Q: What does optB86b-vdW give for AsNbPTa (space group Imm2) (-3.6% biaxial strain in the (010) plane, other dimensions held)?
A: The density of states N(E) averaged over approximately EF ± 0.2 eV is 0.158 states/eV per atom, the mean Fermi velocity ⟨vF⟩ is 3.862 10⁵ m/s, the E(ε) − E(0) is 59.79 meV/atom and the half-trace of the in-plane stress tensor (compression negative) is -17.23 GPa.

Q: What does AM05 give for Cu₃Ni₂ (space group R3̄m) (+3% uniaxial strain along [0001])?
A: The density of states N(E) averaged over approximately EF ± 0.2 eV is 0.694 states/eV per atom.

Q: What does DFT-r2SCAN give for InSi (space group Fm3̄m)?
A: The density of states N(E) averaged over approximately EF ± 0.2 eV is 0.477 states/eV per atom and the mean Fermi velocity ⟨vF⟩ is 12.52 10⁵ m/s.

Task: estimate the DFT-r2SCAN result for PtCo2Si6 (space group Immm).
Answer: density of states N(E) averaged over approximately EF ± 0.2 eV 0.294 states/eV per atom

Task: estimate the DFT-PBEsol result for PdPt₄ (space group C2/m) (+0.5% biaxial strain in the (001) plane).
Answer: density of states N(E) averaged over approximately EF ± 0.2 eV 1.818 states/eV per atom, E(ε) − E(0) 0.666 meV/atom and half-trace of the in-plane stress tensor (compression negative) 1.378 GPa

Task: estimate the DFT-PBEsol result for CSnTi₂ MAX phase (+1.6% biaxial strain in the (0001) plane, other dimensions held).
Answer: density of states N(E) averaged over approximately EF ± 0.2 eV 0.467 states/eV per atom, E(ε) − E(0) 8.411 meV/atom and half-trace of the in-plane stress tensor (compression negative) 5.522 GPa

Q: What does DFT-PBE give for Cd3AsBi (space group Cmme)?
A: The density of states N(E) averaged over approximately EF ± 0.2 eV is 0.347 states/eV per atom.

Task: estimate the DFT-PBEsol result for AuErGaSc (space group F4̄3m).
Answer: density of states N(E) averaged over approximately EF ± 0.2 eV 1.758 states/eV per atom, mean Fermi velocity ⟨vF⟩ 1.518 10⁵ m/s, spin polarization near the Fermi level -67.14 % and largest local spin magnetic moment μ_spin 2.498 μ_B

Task: estimate the revPBE result for rock-salt titanium(III) nitride (space group Fm3̄m).
Answer: density of states N(E) averaged over approximately EF ± 0.2 eV 0.408 states/eV per atom and mean Fermi velocity ⟨vF⟩ 7.241 10⁵ m/s

Q: What does SCAN give for Ga₂STe (space group P4/mmm) (at 4 GPa)?
A: The density of states N(E) averaged over approximately EF ± 0.2 eV is 0.291 states/eV per atom and the mean Fermi velocity ⟨vF⟩ is 10.09 10⁵ m/s.

Q: What does optB88-vdW give for TaVMo (space group P3m1)?
A: The density of states N(E) averaged over approximately EF ± 0.2 eV is 1.056 states/eV per atom, the mean Fermi velocity ⟨vF⟩ is 4.036 10⁵ m/s, the shear modulus (VRH average) is 63.52 GPa, the VRH Young's modulus is 173.0 GPa, the c11 is 288.4 GPa and the c12 is 172.5 GPa.

Q: What does WC give for MoTaW₂ (space group Pmmm) (on the lattice of TaNbW2)?
A: The density of states N(E) averaged over approximately EF ± 0.2 eV is 0.416 states/eV per atom and the mean Fermi velocity ⟨vF⟩ is 7.348 10⁵ m/s.

Task: estimate the DFT-PBE result for AsPTa₂ (space group Imm2) (-1% biaxial strain in the (001) plane).
Answer: density of states N(E) averaged over approximately EF ± 0.2 eV 0.138 states/eV per atom, E(ε) − E(0) 3.795 meV/atom and half-trace of the in-plane stress tensor (compression negative) -3.594 GPa

Task: estimate the PBE+D3(BJ) result for TaMoN2I2 (space group P-6m2).
Answer: density of states N(E) averaged over approximately EF ± 0.2 eV 0.703 states/eV per atom

Q: What does SCAN give for ReS₃TaTe (space group P3m1)?
A: The density of states N(E) averaged over approximately EF ± 0.2 eV is 0.895 states/eV per atom.

Q: What does LAK give for CdCu₂MgO₄ (space group P4mm) (at 2.5 GPa)?
A: The density of states N(E) averaged over approximately EF ± 0.2 eV is 0.225 states/eV per atom.

Task: estimate the DFT-PBE result for Ge₂PbSi (space group P3m1) (-1% biaxial strain in the (11-20) plane).
Answer: density of states N(E) averaged over approximately EF ± 0.2 eV 0.181 states/eV per atom, E(ε) − E(0) 1.538 meV/atom and half-trace of the in-plane stress tensor (compression negative) -0.968 GPa

Task: estimate the DFT-PBE result for chromium monoarsenide (space group Pnma) (-2.4% biaxial strain in the (100) plane, other dimensions held).
Answer: density of states N(E) averaged over approximately EF ± 0.2 eV 0.576 states/eV per atom, spin polarization near the Fermi level -3.82 % and largest local spin magnetic moment μ_spin 2.208 μ_B
Experiment gives unstrained CrAs (MnP type, Pnma) an ordered moment of 1.7 μB (for Cr).

Q: What does DFT-PBE give for NiRu₃ (space group P6̄m2) (+3% biaxial strain in the (0001) plane)?
A: The density of states N(E) averaged over approximately EF ± 0.2 eV is 1.060 states/eV per atom, the mean Fermi velocity ⟨vF⟩ is 3.829 10⁵ m/s, the E(ε) − E(0) is 38.76 meV/atom and the half-trace of the in-plane stress tensor (compression negative) is 14.51 GPa.

Q: What does DFT (LDA) give for LaO₆Ti₂Y (space group P4/mmm)?
A: The density of states N(E) averaged over approximately EF ± 0.2 eV is 0.369 states/eV per atom.

Q: What does DFT-PBE give for metallic silver (space group Fm3̄m)?
A: The density of states N(E) averaged over approximately EF ± 0.2 eV is 0.277 states/eV per atom.

Task: estimate the DFT-PBE result for Si₄TiWZr₂ (space group Pm).
Answer: density of states N(E) averaged over approximately EF ± 0.2 eV 0.578 states/eV per atom

Task: estimate the WC result for Mo₃TaW₄ (space group Cmmm).
Answer: density of states N(E) averaged over approximately EF ± 0.2 eV 0.465 states/eV per atom

Q: What does DFT-PBEsol give for FeHSe₂ (space group Pnnm) (+3% biaxial strain in the (100) plane)?
A: The density of states N(E) averaged over approximately EF ± 0.2 eV is 0.435 states/eV per atom, the spin polarization near the Fermi level is 12.56 % and the largest local spin magnetic moment μ_spin is 0.762 μ_B.

Q: What does revPBE give for ZrTiN2 (space group R-3m) (+1.6% biaxial strain in the (0001) plane)?
A: The density of states N(E) averaged over approximately EF ± 0.2 eV is 0.392 states/eV per atom.

Q: What does LAK give for CoFe (space group P-6m2) (remark: doubtful)?
A: The density of states N(E) averaged over approximately EF ± 0.2 eV is 1.753 states/eV per atom and the mean Fermi velocity ⟨vF⟩ is 2.497 10⁵ m/s.

Q: What does DFT (LDA) give for PtTe₄Ti (space group P2/m)?
A: The density of states N(E) averaged over approximately EF ± 0.2 eV is 0.621 states/eV per atom and the largest local spin magnetic moment μ_spin is 0.000 μ_B.

Task: estimate the DFT-r2SCAN result for AgRu (space group Cmmm) (at 9 GPa).
Answer: density of states N(E) averaged over approximately EF ± 0.2 eV 0.714 states/eV per atom, mean Fermi velocity ⟨vF⟩ 6.099 10⁵ m/s, spin polarization near the Fermi level 3.31 % and largest local spin magnetic moment μ_spin 1.194 μ_B

Q: What does DFT (LDA) give for Cd2Sn2S3Te (space group Pmmm)?
A: The density of states N(E) averaged over approximately EF ± 0.2 eV is 0.174 states/eV per atom.

Q: What does DFT-PBE give for Ga₂NSb (space group P3m1) (on the lattice of Ga2NAs) (remark: doubtful)?
A: The density of states N(E) averaged over approximately EF ± 0.2 eV is 0.232 states/eV per atom.

Task: estimate the DFT-r2SCAN result for CIn₂KP (space group P4mm) (-2.25% biaxial strain in the (110) plane, other dimensions held) (remark: doubtful).
Answer: density of states N(E) averaged over approximately EF ± 0.2 eV 0.077 states/eV per atom

Q: What does DFT-PBEsol give for GeSiZr₂ (space group Pmn2₁) (-2% biaxial strain in the (001) plane)?
A: The density of states N(E) averaged over approximately EF ± 0.2 eV is 0.262 states/eV per atom, the E(ε) − E(0) is 14.32 meV/atom and the half-trace of the in-plane stress tensor (compression negative) is -6.666 GPa.